First-principles data

Crystal; Symmetry; Case; Functional; Remark; Net spin on the atom (in its Voronoi cell) [electrons]
monoclinic hafnium oxide; P2_1/c; substitutional lead on the hafnium site (Pb_Hf), charge -1, spin 1/2, about C1 symmetry, nucleus: Pb with 7 O at 2.16 to 2.46 Å, part of the defect and with the most spin; r2SCAN on HSE06 geometries; this charge is never the stable one; 0.323